Simulation summary

With GGA-PBEsol, we obtain for yttrium incorporated on the tin sublattice (Y_Sn) in Cu3Au-type SnNi3 (1-in-8 replacement) a substitution energy of 0.18 eV.

With GGA-PBEsol, we obtain for tetragonal Co3WTi4 (110) (P4/mmm, tetragonal) (film thickness 6.4 Å) a density of states within about 0.2 eV of the Fermi level of 1.082 states/eV per atom.